Computed values

amorphous Al2O3 with 7.2 OH per nm², reaction [C6H6N]* + MoOF4 → F* + [C6H6N]MoOF3 at a full inhibitor layer of aniline (bound by aniline + OH* → C6H6N* + H2O; 4.5 per nm²), 1.11 nm² cell, gas at 10 Pa
functional: transition-state theory on optB88-vdW//r2SCAN+rVV10
remark: not checked against measurements; from a constrained structure, not a true saddle; one patch of a glass that a learned potential made; the slab has a lower form; the top may be a constrained point on the way into the layer; with estimated vibrations
Arrhenius activation energy of the reaction from the adsorbed state at 400 °C: 0.92 eV
log10 of the first-order rate constant for reaction of the adsorbed species, in s⁻¹, at 400 °C: 5.3
log10 of the fraction of impinging molecules that react at 400 °C: -7.7